Simulation summary

hybrid DFT (HSE06) gives Si on Ga's site with added H near the interface of pseudomorphic Al0.25Ga0.75N on GaN(0001) (4.2 Å into the Al0.25Ga0.75N from interface 1, the Ga face, (0001), of GaN against Al0.25Ga0.75N) (remark: one site in one model; not checked against measurements) a binding energy (positive if bound) relative to interstitial H 5.0 Å into the Al0.25Ga0.75N (Fermi level at the CBM of GaN) of 0.64 eV.